Computed values

amorphous In-Ga-Zn oxide (In:Ga:Zn = 1:3:2), O atom (bonded to 1 In, 1 Ga and 1 Zn; 2.96 Å from the defect) at an O vacancy (charge 0; the missing O was bonded to 1 In and 2 Zn; nearest metals Zn at 1.8 Å, In at 1.8 Å, Zn at 1.8 Å, In at 3.4 Å and In at 3.4 Å) by r2SCAN meta-GGA (remark: such values missed their lab check; a learned potential made the glass) -> quadrupole coupling C_Q of ¹⁷O 4.60 MHz, field-gradient asymmetry η 0.79
amorphous 3:1:1 indium-gallium-zinc oxide, O atom (bonded to 3 In; 2.68 Å from the defect) at an O vacancy holding one H (charge +1; as H on metal; the missing O was bonded to 4 In; nearest metals In at 2.1 Å, In at 2.3 Å, In at 2.3 Å, In at 2.5 Å and In at 3.1 Å) by r2SCAN meta-GGA (remark: such values missed their lab check; a learned potential made the glass) -> quadrupole coupling C_Q of ¹⁷O 5.86 MHz, field-gradient asymmetry η 0.17
a-GaZnO (Ga:Zn = 5:1), O atom (bonded to 3 Ga; 3.53 Å from the defect) at an O vacancy (charge +2; the missing O was bonded to 3 Ga; nearest metals Ga at 1.9 Å, Ga at 2.2 Å, Ga at 2.3 Å, Ga at 3.0 Å and Ga at 3.5 Å) by r2SCAN meta-GGA (remark: such values missed their lab check; a learned potential made the glass) -> quadrupole coupling C_Q of ¹⁷O 3.93 MHz, field-gradient asymmetry η 0.87
a-InGaO (In:Ga = 1:2), O atom (bonded to 1 In and 2 Ga; 3.72 Å from the defect) at interstitial H (charge +1; as a hydroxyl; nearest metals Ga at 2.3 Å, Ga at 2.4 Å, In at 2.8 Å, Ga at 3.0 Å and Ga at 3.0 Å) by r2SCAN meta-GGA (remark: such values missed their lab check; a learned potential made the glass) -> quadrupole coupling C_Q of ¹⁷O 4.76 MHz, field-gradient asymmetry η 0.71
amorphous 1:1:4 indium-gallium-zinc oxide, O atom (bonded to 1 Ga and 3 Zn; to 1 In, 1 Ga and 2 Zn without the defect; 3.51 Å from the defect) at interstitial H (charge -1; as a hydroxyl; nearest metals Zn at 2.3 Å, Zn at 2.7 Å, Zn at 2.7 Å, Ga at 2.8 Å and In at 2.8 Å) by r2SCAN meta-GGA (remark: such values missed their lab check; a learned potential made the glass; metals trap two of the electrons, and in HSE06 such forms are almost never as stable as charge +1; includes a lasting rearrangement of the glass) -> quadrupole coupling C_Q of ¹⁷O -2.53 MHz, field-gradient asymmetry η 0.86
a-InZnO (In:Zn = 1:2), O atom (bonded to 2 In and 2 Zn; 2.59 Å from the defect) at an O vacancy holding one H (charge +1; as H on metal; the missing O was bonded to 2 In and 2 Zn; nearest metals Zn at 1.9 Å, In at 2.1 Å, In at 2.2 Å, Zn at 2.7 Å and Zn at 3.4 Å) by r2SCAN meta-GGA (remark: such values missed their lab check; a learned potential made the glass; includes a lasting rearrangement of the glass) -> quadrupole coupling C_Q of ¹⁷O -2.00 MHz, field-gradient asymmetry η 0.27
amorphous 2:1:3 indium-gallium-zinc oxide, O atom (bonded to 2 In and 2 Zn; 2.78 Å from the defect) at an O vacancy holding one H (charge +1; as H on metal; the missing O was bonded to 2 In and 1 Ga; nearest metals In at 2.1 Å, In at 2.3 Å, Ga at 2.7 Å, Zn at 3.0 Å and Ga at 3.2 Å) by LAK on r2SCAN geometries (remark: such values missed their lab check; a learned potential made the glass; includes a lasting rearrangement of the glass) -> quadrupole coupling C_Q of ¹⁷O 3.06 MHz
a-InGaO (In:Ga = 1:1), O atom (bonded to 2 In and 1 Ga; 3.10 Å from the defect) at an O vacancy holding one H (charge +1; as H on metal; the missing O was bonded to 1 In and 2 Ga; nearest metals Ga at 1.6 Å, In at 2.2 Å, Ga at 2.8 Å, In at 3.4 Å and Ga at 3.6 Å) by LAK on r2SCAN geometries (remark: such values missed their lab check; a learned potential made the glass; includes a lasting rearrangement of the glass) -> quadrupole coupling C_Q of ¹⁷O 4.44 MHz